Simulation summary

cubic TaC
functional: RPBE
density of states N(E) averaged over approximately EF ± 0.2 eV: 0.311 states/eV per atom
average electron speed at the Fermi level: 9.679 10⁵ m/s

AuCu2 in P-3m1, (11-20) surface, 6.8 Å film
functional: PBE+D3(BJ)
density of states N(E) averaged over approximately EF ± 0.2 eV: 0.277 states/eV per atom

CrAgSeTe (11-20) in No. 160, 6.5 Å thick film
functional: PET-OMat-S (machine-learned potential)
surface energy σ: 0.25 J/m2

CuPt-ordered GaAlAs2 in R3m, (11-20) surface, 12.0 Å film
functional: BLYP
remark: doubtful: it includes the strain energy of another functional's geometry
surface energy σ: 0.54 J/m2

Pb3C2Ge (11-20) in No. 156, 8.0 Å thick film
functional: WC
remark: doubtful: it includes the strain energy of another functional's geometry
surface energy σ: 0.61 J/m2

AlGa5As6 in No. 156, neutral Al-on-As antisite defect (Al_As) (site 2 of 6), 36-atom supercell, elemental reference states
functional: rSCAN
remark: doubtful: it includes the strain energy of another functional's geometry
formation energy E_f: 2.72 eV

GaAu in No. 62
functional: LDA
remark: doubtful: it includes the strain energy of another functional's geometry
E_form: -0.26 eV per atom

Cs2H2SeSO8 in No. 7
functional: SevenNet-0 (machine-learned potential)
B0: 13 GPa

MoSSe in No. 186, two-dimensional crystal, 2 layers thick
functional: optB88-vdW
remark: doubtful
E_vac − E_VBM: 4.74 eV

ordered In0.5Al0.5P0.5As0.5 in No. 160, neutral As-on-In antisite defect (As_In), 28-atom supercell
functional: HSE06@PBE
calculated maximum bandgap in the neighbourhood of the Fermi energy: 0.983 eV
calculated E_gap (HOMO-LUMO): 0.983 eV

InAl5P3As3 in No. 1
functional: PET-OMAD-S (machine-learned potential)
arithmetic mean of the Voigt and Reuss shear moduli: 35.99 GPa
Young's modulus (Voigt–Reuss–Hill average): 92.56 GPa
highest Gamma-point phonon wavenumber of the calculated cell: 426.6 cm-1
energy of mixing ΔE_mix (reference states: Al2PAs and In2PAs, both in space group Cm): 6.214 meV per atom

ordered Na0.5Li0.5Ta0.5Nb0.5O3 in No. 146, Pb at the Li position (Pb_Li), site fraction 1/4
functional: PBE
remark: doubtful
substitution energy: 3.27 eV

GaIn2As3 (1 0 0) in No. 119, 4.2 Å thick film
functional: PBE+D3(BJ)
E_vac − E_VBM: 5.01 eV

osbornite (TiN)
functional: PBE
density of states N(E) averaged over approximately EF ± 0.4 eV: 0.411 states/eV per atom

3R-MoTe2 in No. 160, two-dimensional crystal, 2 layers thick
functional: rVV10
remark: doubtful
E_vac − E_VBM: 4.97 eV
experiment: MoTe2 (P63/mmc): ionisation energy = 4.9 eV ((0001) face, photoemission)

ordered PbS0.5Se0.5 in No. 8
functional: r2SCAN
E_form: -0.62 eV per atom